Formula; Space group; Functional; Remark; Result
UOICl; R3m; r2SCAN+rVV10 shifted to the HSE06 gap; -; "theoretical E_onset − E_g 0.06 eV; threshold energy for direct absorption of 10 per micrometer 2.18 eV; optical absorption coefficient for vertical transitions at a wavelength of 589 nm 4.7 per μm; theoretical maximum power conversion efficiency of a 0.5 μm thick solar cell from direct absorption 21.8 %"
BaIn4Sn2; #65; r2SCAN; -; "ratio of absorption cross-section to particle volume for a small sphere suspended in water at wavelengths of 400 to 700 nm 12 μm²/μm³; ratio of absorption cross-section to particle volume for a small sphere suspended in water at wavelengths of 700 to 1350 nm 3.2 μm²/μm³"
SrAu6In2Al2; #12; r2SCAN; -; "unscreened Drude plasma energy 5.39 eV; lowest of the three principal unscreened plasma energies 4.41 eV; position of the lowest plasmon resonance 11.19 eV; negative of the ratio of the real to the imaginary part of the permittivity at 633 nm 0.77; solar absorptivity of the opaque material 27 %; daylight transmittance of a 10 nm film 23 %"
Ti3Nb2Rh; #65; r2SCAN; metallic, and in good metals electrons carry most of the heat; "K/G 3.46; speed of sound (longitudinal) 5.47 km/s; shear sound velocity 2.50 km/s; average sound speed v_avg 2.81 km/s; T_D 330 K; glass limit of κ_lat 0.90 W/(m K)"
Ta4ZnSi; #97; r2SCAN; -; bulk modulus B 215 GPa
La2NiGa6; Fm-3m; r2SCAN; -; "Ga 4s orbital occupancy per atom 1.1; centroid of the occupied Ga 4s PDOS (E_F = 0) -6.10 eV; Ga 4p orbital occupancy per atom 2.0; centroid of the occupied Ga 4p PDOS (E_F = 0) -2.98 eV"
SrAgMgF6; P42nm; r2SCAN; -; "Ag 4d orbital occupancy per atom 9.3; occupied Ag 4d band center relative to the valence band maximum -2.38 eV; F 2p orbital occupancy per atom 5.8; occupied F 2p band center relative to the valence band maximum -2.69 eV"
La5Pd2In; #140; r2SCAN; -; "mean Bader atomic volume of lanthanum 27.5 Å^3; mean Bader atomic volume of palladium 30.2 Å^3; mean Bader atomic volume of indium 41.7 Å^3"
La6FeAu2; #14; r2SCAN; -; "average net Bader charge per La atom 0.89 e; average net Bader charge per Fe atom -1.46 e; average net Bader charge per Au atom -1.95 e"
Fe2B; #70; r2SCAN; -; "Fe 3d orbital occupancy per atom 6.7; centroid of the occupied Fe 3d PDOS (E_F = 0) -2.94 eV; B 2p orbital occupancy per atom 2.8; centroid of the occupied B 2p PDOS (E_F = 0) -5.04 eV"
ScWB4; #71; r2SCAN; -; average volume per atom 9.1 Å3/atom
SrPt2Bi2; #11; r2SCAN+rVV10; -; "plasma energy 3.42 eV; square root of the mean-square Fermi velocity 5.18 ×10⁵ m/s; ρλ 23.3 ×10⁻¹⁶ Ω m²; lowest free-carrier plasma energy 2.45 eV; maximum plasma energy ħω_p 3.99 eV; product of resistivity and electron mean free path along the most favourable axis 18.1 ×10⁻¹⁶ Ω m²"